## ZnCdSnO4 [Pmc21, #26]
MACE-MPA-0 (machine-learned potential) results
remark: doubtful: the cell and its end members may not have kept one structure
energy of mixing from Cd2SnO4 and Zn2SnO4 in the Pbam structure: 41.53 meV/atom